According to r²SCAN, an O atom (bonded to 1 Ga and 3 Zn; 3.65 Å from the defect) at an O vacancy holding one H (charge +1; as H on metal; the missing O was bonded to 1 Ga and 2 Zn; nearest metals Ga at 1.7 Å, Zn at 1.9 Å, Zn at 2.1 Å, Ga at 3.2 Å and Zn at 3.2 Å) in a-GaZnO (Ga:Zn = 1:5) (remark: such values missed their lab check; a learned potential made the glass) has a quadrupole coupling C_Q of ¹⁷O of 2.87 MHz and a field-gradient asymmetry η of 0.86. At the r²SCAN level, an O atom (bonded to 3 In and 1 Zn; 1.84 Å from the defect) at interstitial H (charge -1; as a hydroxyl; nearest metals Zn at 2.5 Å, Zn at 2.7 Å, In at 2.8 Å, In at 2.8 Å and In at 3.0 Å) in a-InZnO (In:Zn = 1:1) (remark: such values missed their lab check; a learned potential made the glass; it may ionize in a larger cell; metals trap two of the electrons, and in HSE06 such forms are almost never as stable as charge +1) shows a quadrupole coupling C_Q of ¹⁷O of -1.91 MHz and a field-gradient asymmetry η of 0.48. At the LAK on r2SCAN geometries level, an O atom (bonded to 2 In and 2 Zn; 3.47 Å from the defect) at an O vacancy holding one H (charge -1; as H on metal; the missing O was bonded to 3 In and 1 Zn; nearest metals In at 1.6 Å, In at 2.0 Å, Zn at 2.3 Å, In at 2.7 Å and In at 3.6 Å) in a-InZnO (In:Zn = 1:3) (remark: such values missed their lab check; a learned potential made the glass; it may ionize in a larger cell; metals trap two of the electrons, and in HSE06 such forms are almost never as stable as charge +1) shows a quadrupole coupling C_Q of ¹⁷O of 1.46 MHz. At the r²SCAN level, an O atom (bonded to 2 In and 1 Ga; 2.82 Å from the defect) at interstitial H (charge -1; as a hydroxyl; nearest metals Ga at 2.4 Å, In at 2.7 Å, In at 2.7 Å, In at 2.9 Å and In at 3.1 Å) in amorphous In-Ga-Zn oxide (In:Ga:Zn = 4:1:1) (remark: such values missed their lab check; a learned potential made the glass; metals trap two of the electrons, and in HSE06 such forms are almost never as stable as charge +1; includes a lasting rearrangement of the glass) shows a quadrupole coupling C_Q of ¹⁷O of 5.15 MHz and a field-gradient asymmetry η of 0.35. According to LAK on r2SCAN geometries, an O atom (bonded to 3 In and 1 Zn; 3.41 Å from the defect) at an O vacancy (charge 0; the missing O was bonded to 2 In, 1 Ga and 1 Zn; nearest metals Ga at 2.2 Å, Zn at 2.2 Å, In at 2.3 Å, In at 2.6 Å and In at 3.0 Å) in In-Ga-Zn oxide (amorphous, 2:1:1 metal atomic ratio) (remark: such values missed their lab check; a learned potential made the glass; includes a lasting rearrangement of the glass) has a quadrupole coupling C_Q of ¹⁷O of 1.78 MHz. According to r²SCAN, an O atom (bonded to 2 Ga and 1 Zn; 3.08 Å from the defect) at interstitial H (charge -1; as H on metal; nearest metals Ga at 1.6 Å, Ga at 2.7 Å, Zn at 2.8 Å, Zn at 3.0 Å and Ga at 3.0 Å) in a-GaZnO (Ga:Zn = 2:1) (remark: such values missed their lab check; a learned potential made the glass; usually not the lowest form at this charge; includes a lasting rearrangement of the glass) has a quadrupole coupling C_Q of ¹⁷O of 5.29 MHz and a field-gradient asymmetry η of 0.70. According to r²SCAN, an O atom (neighbours Ga at 1.92 Å (which has 3 O), In at 2.10 Å (6 O), In at 2.12 Å (6 O); 3.14 Å from the defect) at an O vacancy with one H 3.3 Å away (charge -1; as H on metal; the missing O was bonded to 2 Ga and 1 Zn; the metals nearest to the vacant site are Ga at 1.6 Å, In at 2.0 Å, Ga at 2.2 Å, Zn at 3.3 Å and In at 3.7 Å) in In-Ga-Zn oxide (amorphous, 10:1:1 metal atomic ratio) (remark: such values missed their lab check; a learned potential made the glass; it may ionize in a larger cell; metals trap two of the electrons, and in HSE06 such forms are almost never as stable as charge +1; includes a lasting rearrangement of the glass) has a quadrupole coupling C_Q of ¹⁷O of 2.99 MHz and a field-gradient asymmetry η of 0.70. At the HSE06 on r2SCAN geometries level, an O atom (bonded to 1 In and 2 Ga; 2.75 Å from the defect) at an O vacancy with one H 2.6 Å away (charge -1; as H on metal; the missing O was bonded to 2 In and 1 Ga; the metals nearest to the vacant site are Ga at 1.6 Å, In at 1.9 Å, In at 2.0 Å, Ga at 3.6 Å and In at 3.7 Å) in a-InGaO (In:Ga = 1:1) (remark: such values missed their lab check; a learned potential made the glass; metals trap two of the electrons, and in HSE06 such forms are almost never as stable as charge +1) shows a quadrupole coupling C_Q of ¹⁷O of 5.47 MHz. At the r²SCAN level, an O atom (bonded to 2 Ga and 1 Zn; 3.05 Å from the defect) at interstitial H (charge -1; as a hydroxyl; nearest metals Zn at 2.2 Å, Zn at 2.4 Å, Zn at 2.5 Å, In at 3.0 Å and In at 3.1 Å) in In-Ga-Zn oxide (amorphous, 3:2:1 metal atomic ratio) (remark: such values missed their lab check; a learned potential made the glass; the structure isn't a minimum in HSE06; it may ionize in a larger cell; metals trap two of the electrons, and in HSE06 such forms are almost never as stable as charge +1) shows a quadrupole coupling C_Q of ¹⁷O of 5.84 MHz and a field-gradient asymmetry η of 0.20. According to HSE06 on r2SCAN geometries, an O atom (bonded to 1 In and 2 Ga; 2.79 Å from the defect) at an O vacancy (charge +2; the missing O was bonded to 3 Ga; nearest metals Ga at 2.2 Å, Ga at 2.6 Å, Ga at 2.9 Å, Ga at 3.1 Å and Ga at 3.1 Å) in a-InGaO (In:Ga = 1:5) (remark: such values missed their lab check; a learned potential made the glass) has a quadrupole coupling C_Q of ¹⁷O of 5.97 MHz. According to r2SCAN with semicore states, an O atom (bonded to 3 Ga at 1.83 to 1.94 Å) in a-GaZnO (Ga:Zn = 5:1) (defect-free quenched configuration #4) (remark: such values missed their lab check; a learned potential made the glass; the sign means little, as η is near 1) has a quadrupole coupling C_Q of ¹⁷O of -4.82 MHz. According to r²SCAN, an O atom (bonded to 1 In and 2 Ga; 2.62 Å from the defect) at interstitial H (charge +1; as a hydroxyl; nearest metals Ga at 2.3 Å, In at 2.7 Å, Ga at 3.1 Å, In at 3.3 Å and Ga at 3.3 Å) in a-InGaO (In:Ga = 1:2) (remark: such values missed their lab check; a learned potential made the glass) has a quadrupole coupling C_Q of ¹⁷O of 4.70 MHz and a field-gradient asymmetry η of 0.51. At the HSE06 on r2SCAN geometries level, an O atom (bonded to 1 In, 1 Ga and 1 Zn; 3.04 Å from the defect) at an O vacancy holding one H (charge -1; as H on metal; the missing O was bonded to 2 In and 2 Zn; nearest metals Zn at 1.5 Å, In at 1.7 Å, Zn at 2.1 Å, In at 2.5 Å and In at 3.5 Å) in In-Ga-Zn oxide (amorphous, 2:1:3 metal atomic ratio) (remark: such values missed their lab check; a learned potential made the glass; it may ionize in a larger cell; metals trap two of the electrons, and in HSE06 such forms are almost never as stable as charge +1; the sign means little, as η is near 1) shows a quadrupole coupling C_Q of ¹⁷O of 4.86 MHz. According to LAK on r2SCAN geometries, an O atom (bonded to 1 In, 1 Ga and 2 Zn; 2.51 Å from the defect) at an O vacancy (charge 0; the missing O was bonded to 2 Ga and 2 Zn; nearest metals Ga at 1.5 Å, Ga at 1.6 Å, Zn at 2.5 Å, Zn at 2.8 Å and Zn at 3.3 Å) in In-Ga-Zn oxide (amorphous, 1:1:4 metal atomic ratio) (remark: such values missed their lab check; a learned potential made the glass; includes a lasting rearrangement of the glass; the sign means little, as η is near 1) has a quadrupole coupling C_Q of ¹⁷O of 1.80 MHz. According to HSE06 on r2SCAN geometries, an O atom (bonded to 2 In and 3 Zn; to 2 In and 2 Zn without the defect; 3.99 Å from the defect) at an O vacancy (charge 0; the missing O was bonded to 1 In, 1 Ga and 2 Zn; nearest metals Ga at 1.4 Å, Zn at 1.6 Å, Zn at 1.7 Å, In at 2.7 Å and Zn at 3.3 Å) in In-Ga-Zn oxide (amorphous, 5:1:6 metal atomic ratio) (remark: such values missed their lab check; a learned potential made the glass) has a quadrupole coupling C_Q of ¹⁷O of -3.87 MHz. According to LAK on r2SCAN geometries, an O atom (bonded to 3 Ga at 1.83 to 1.95 Å) in amorphous Ga2O3 (defect-free, quenched sample 6) (remark: such values missed their lab check; a learned potential made the glass) has a quadrupole coupling C_Q of ¹⁷O of 4.48 MHz. At the LAK on r2SCAN geometries level, an O atom (bonded to 1 In, 1 Ga and 1 Zn; to 1 In, 2 Ga and 1 Zn without the defect; 3.09 Å from the defect) at an O vacancy (charge +2; the missing O was bonded to 1 In and 2 Ga; nearest metals Ga at 1.8 Å, In at 2.4 Å, Ga at 2.7 Å, Ga at 3.2 Å and In at 3.6 Å) in In-Ga-Zn oxide (amorphous, 1:1:2 metal atomic ratio) (remark: such values missed their lab check; a learned potential made the glass) shows a quadrupole coupling C_Q of ¹⁷O of 3.77 MHz. At the LAK on r2SCAN geometries level, an O atom (bonded to 3 In and 1 Zn at 1.98 to 2.11 Å) in amorphous In-Zn oxide (In:Zn = 2:1) (defect-free, quenched sample 7) (remark: such values missed their lab check; a learned potential made the glass) shows a quadrupole coupling C_Q of ¹⁷O of 1.64 MHz. At the LAK on r2SCAN geometries level, an O atom (bonded to 2 Ga and 1 Zn; 3.09 Å from the defect) at an O vacancy with one H 2.2 Å away (charge -1; as H on metal; the missing O was bonded to 2 Ga and 1 Zn; the metals nearest to the vacant site are Ga at 1.6 Å, Ga at 1.6 Å, Zn at 2.1 Å, Ga at 3.2 Å and Zn at 3.4 Å) in melt-quenched amorphous InGaZnO4 (quench rate 3 K/ps) (remark: such values missed their lab check; a learned potential made the glass; metals trap two of the electrons, and in HSE06 such forms are almost never as stable as charge +1) shows a quadrupole coupling C_Q of ¹⁷O of 4.69 MHz. According to HSE06 on r2SCAN geometries, an O atom (bonded to 2 In and 2 Zn; 3.11 Å from the defect) at an O vacancy with one H 2.6 Å away (charge +1; as H on metal; the missing O was bonded to 1 In and 3 Zn; the metals nearest to the vacant site are Zn at 2.4 Å, Zn at 2.6 Å, Zn at 2.7 Å, In at 2.9 Å and Zn at 3.1 Å) in amorphous In-Zn oxide (In:Zn = 1:5) (remark: such values missed their lab check; a learned potential made the glass; includes a lasting rearrangement of the glass) has a quadrupole coupling C_Q of ¹⁷O of 2.37 MHz. According to LAK on r2SCAN geometries, an O atom (bonded to 1 In and 2 Zn; 3.76 Å from the defect) at an O vacancy (charge 0; the missing O was bonded to 5 Zn; nearest metals Zn at 1.7 Å, Zn at 1.8 Å, Zn at 2.0 Å, Zn at 2.1 Å and Zn at 2.5 Å) in a-InZnO (In:Zn = 1:2) (remark: such values missed their lab check; a learned potential made the glass; it may ionize in a larger cell) has a quadrupole coupling C_Q of ¹⁷O of 3.89 MHz. According to LAK on r2SCAN geometries, an O atom (bonded to 1 Ga and 2 Zn; 3.90 Å from the defect) at an O vacancy (charge +2; the missing O was bonded to 2 Ga and 1 Zn; nearest metals Ga at 1.9 Å, Zn at 2.6 Å, Ga at 2.6 Å, Ga at 3.3 Å and Zn at 3.4 Å) in In-Ga-Zn oxide (amorphous, 1:3:2 metal atomic ratio) (remark: such values missed their lab check; a learned potential made the glass) has a quadrupole coupling C_Q of ¹⁷O of -2.80 MHz. According to LAK on r2SCAN geometries, an O atom (bonded to 2 Ga and 1 Zn; 3.28 Å from the defect) at an O vacancy holding one H (charge +1; as H on metal; the missing O was bonded to 2 Ga and 1 Zn; nearest metals Ga at 1.6 Å, Zn at 2.6 Å, Ga at 2.7 Å, Ga at 2.9 Å and Ga at 3.1 Å) in In-Ga-Zn oxide (amorphous, 1:2:1 metal atomic ratio) (remark: such values missed their lab check; a learned potential made the glass) has a quadrupole coupling C_Q of ¹⁷O of 5.16 MHz. According to r²SCAN, an O atom (bonded to 3 In and 1 Zn; 2.93 Å from the defect) at an O vacancy holding two H (charge +2; as one H on metal and a hydroxyl; the missing O was bonded to 2 In and 1 Zn; nearest metals Zn at 1.9 Å, In at 2.3 Å, In at 2.5 Å, Zn at 2.7 Å and In at 3.4 Å) in a-InZnO (In:Zn = 5:1) (remark: such values missed their lab check; a learned potential made the glass) has a quadrupole coupling C_Q of ¹⁷O of 4.80 MHz and a field-gradient asymmetry η of 0.47.